clean tungsten (110) surface, reaction [C2H3O2]* + Hf(OiPr)4 → OiPr* + [C2H3O2]Hf(OiPr)3* (Hf(OiPr)4 = tetraisopropoxohafnium) at a full inhibitor layer of acetic acid (bound by AcOH → C2H3O2* + ½ H2; 7.4 per nm²), less one molecule per cell,, cell footprint 1.48 nm² by optB88-vdW//r2SCAN+rVV10 (remark: not checked against measurements; from a constrained structure, not a true saddle) => saddle-point energy relative to the isolated reactants 3.64 eV, activation energy Ea referenced to the adsorbed state 4.66 eV
α-cristobalite SiO2(101) surface with a single-silanol density of 4.9 nm⁻², reaction O-Zr(C5H5)(NMe2)2* + O3 → O-Zr(NMe2)2(C5H5O3)* (oxidant's insertion; following O-H* + ZrCp(NMe2)3 → O-Zr(C5H5)(NMe2)2* + HNMe2; the grafted Zr is bonded to one O of the surface), cell cross-section 1.63 nm² parallel to the surface by r2SCAN+rVV10 (remark: not checked against measurements; one determinant describes ozone poorly) => energy of the transition state above the separated reactants -0.23 eV, barrier for the reverse reaction 0.66 eV
bare TiN(100) surface, reaction Mo(NtBu)2(NMe2)2 → Mo(NtBu)2(NMe2)* + NMe2* (Mo(NtBu)2(NMe2)2 = bis(tert-butylimido)bis(dimethylamido)molybdenum) at a full inhibitor layer of ethanol (bound by EtOH → C2H5O* + ½ H2; 6.7 per nm²), cell footprint 1.78 nm² by rev-vdW-DF2//r2SCAN+rVV10 (remark: not checked against measurements; from a constrained structure, not a true saddle) => saddle-point energy relative to the isolated reactants 3.70 eV, activation energy Ea referenced to the adsorbed state 4.26 eV, ETS(inhibited) − ETS(uninhibited), each at its best site 5.88 eV
β-Si3N4(0001) with 6.0 OH/nm² and 6.0 NH/nm², reaction O-[C4H12NSi]* + HfCl4 → O-HfCl3* + [C4H12NSi]Cl at a full inhibitor layer of bis(dimethylamino)dimethylsilane (bound by SiMe2(NMe2)2 + H* → SiC4H12N* + C2H7N; 2.0 per nm²), less one molecule per cell,, cell footprint 1.50 nm² by r2SCAN+rVV10 (remark: not checked against measurements; the slab has a lower form) => saddle-point energy relative to the isolated reactants 1.99 eV, activation energy Ea referenced to the adsorbed state 3.64 eV, adsorbed-product state energy with respect to the isolated reactants -0.33 eV, ΔE, separated reactants → separated products 0.51 eV
amorphous Al2O3 with 7.2×10¹⁴ OH/cm², reaction O-H* + AlMe3 → O-AlMe2* + CH4 (AlMe3 = trimethylaluminium) at a full inhibitor layer of bis(dimethylamino)dimethylsilane (bound by SiMe2(NMe2)2 + H* → SiC4H12N* + C2H7N; 1.8 per nm²), cell footprint 1.11 nm² by rev-vdW-DF2//r2SCAN+rVV10 (remark: not checked against measurements; one patch of a glass that a learned potential made; the slab has a lower form) => saddle-point energy relative to the isolated reactants -0.44 eV, activation energy Ea referenced to the adsorbed state 1.03 eV, ETS(inhibited) − ETS(uninhibited), each at its best site 0.87 eV, adsorbed-product state energy with respect to the isolated reactants -2.39 eV, ΔE, separated reactants → separated products -2.24 eV
clean ruthenium (0001) surface, reaction Hf(NMe2)4 → C8H23HfN4* + H* (by C-H scission; Hf(NMe2)4 = tetrakis(dimethylamido)hafnium) at a full inhibitor layer of 3-hexyne (bound by hexyne → C6H9* + ½ H2; 3.2 per nm²), less one molecule per cell,, cell footprint 1.57 nm² by r2SCAN+rVV10 (remark: not checked against measurements) => saddle-point energy relative to the isolated reactants 0.23 eV, activation energy Ea referenced to the adsorbed state 0.93 eV, ETS(inhibited) − ETS(uninhibited), each at its best site 3.80 eV, adsorbed-product state energy with respect to the isolated reactants -0.37 eV
clean a-HfO2 surface, reaction Hf(NMe2)4 → Hf(NMe2)3* + NMe2* (Hf(NMe2)4 = tetrakis(dimethylamido)hafnium), cell footprint 1.19 nm² by r2SCAN+rVV10 (remark: this method missed its lab check on barriers; one patch of a glass that a learned potential made; other bonds change too) => saddle-point energy relative to the isolated reactants -3.49 eV
bare Mo(110), reaction AlMe3 → C3H8Al* + H* (by C-H scission; AlMe3 = trimethylaluminium), 1.12 nm² cell by rev-vdW-DF2//r2SCAN+rVV10 (remark: r2SCAN+rVV10 missed its lab check on barriers; a lower path may exist) => saddle-point energy relative to the isolated reactants -1.36 eV
amorphous Ta2O5 with 4.7×10¹⁴ OH/cm², reaction [C4H9S]* + MoCl5 → Cl* + [C4H9S]MoCl4 at a full inhibitor layer of butanethiol (bound by BuSH + OH* → C4H9S* + H2O; 3.1 per nm²), cell footprint 1.27 nm² by HSE06-D3(BJ)//r2SCAN+rVV10 (remark: not checked against measurements; a higher saddle may lie on the way; from a constrained structure, not a true saddle; one patch of a glass that a learned potential made; other bonds change too; the products lie above the transition state; the slab has a lower form) => saddle-point energy relative to the isolated reactants -1.28 eV